phonons alone in r2SCAN, at 300 K predicts that LiNi6Si4 (space group P-6m2) has a r2SCAN electron mean free path at 300 K of 8.8 nm.
phonons alone in r2SCAN, at 300 K predicts that CaLaSi4 (space group I-4m2) has a r2SCAN electron mean free path at 300 K of 7.7 nm.
phonons alone in r2SCAN, at 300 K gives HoPt4 (space group Imma) a r2SCAN electron mean free path at 300 K of 7.8 nm.
phonons alone in r2SCAN, at 300 K predicts that ScTi2N3 (space group P-3m1) has a r2SCAN electron mean free path at 300 K of 4.8 nm.
phonons alone in r2SCAN, at 300 K predicts that Ba2CuZn (space group P63/mmc) has a r2SCAN electron mean free path at 300 K of 4.8 nm.
phonons alone in r2SCAN, at 300 K gives ordered Hf0.5Ti0.5N (space group P4/mmm) a r2SCAN electron mean free path at 300 K of 3.0 nm.
phonons alone in r2SCAN, at 300 K gives CoPdAs4 (space group P2/m) a r2SCAN electron mean free path at 300 K of 8.5 nm.
phonons alone in r2SCAN, at 300 K predicts that PrMg5Hg2 (space group Immm) has a r2SCAN electron mean free path at 300 K of 11.5 nm.
phonons alone in r2SCAN, at 300 K gives Ti3Ta2C4 (space group C2/m) a r2SCAN electron mean free path at 300 K of 7.7 nm.
phonons alone in r2SCAN, at 300 K gives SrZn5 (space group Pnma) a r2SCAN electron mean free path at 300 K of 6.1 nm.
phonons alone in r2SCAN, at 300 K gives Y5Ni2Al3 (space group Cmcm) a r2SCAN electron mean free path at 300 K of 2.4 nm.
phonons alone in r2SCAN, at 300 K predicts that ScNiRhSi3 (space group I4/mmm) has a r2SCAN electron mean free path at 300 K of 4.8 nm.
phonons alone in r2SCAN, at 300 K gives Zr6Co2N (space group P21/c) a r2SCAN electron mean free path at 300 K of 1.7 nm.
phonons alone in r2SCAN, at 300 K gives Pr2Pd3Ge5 (space group Ibam) a r2SCAN electron mean free path at 300 K of 6.2 nm.
phonons alone in r2SCAN, at 300 K predicts that YAg (space group Pm-3m) has a r2SCAN electron mean free path at 300 K of 7.1 nm.
phonons alone in r2SCAN, at 300 K predicts that Er6YS8 (space group Fm-3m) has a r2SCAN electron mean free path at 300 K of 6.5 nm.